First-principles data

Formula & Space group & Case & Functional & Remark & Result \\
\hline
monoclinic HfO2 & P21/c & C on O's site next to S on O's site & r²SCAN & the host may rearrange around C_O–S_O(+8); C_O–S_O(+8) may not be converged; a level of C_O–S_O may be missing & metastable transition level above valence band (+8/+7) 0.32 eV \\
wurtzite ZnO & P63mc & Si on Zn's site next to Sn on Zn's site & HSE & Si_Zn–Sn_Zn(+4) may not be converged & metastable transition level above valence band (+4/+3) 1.72 eV; metastable transition level below conduction band (+4/+3) 0.81 eV \\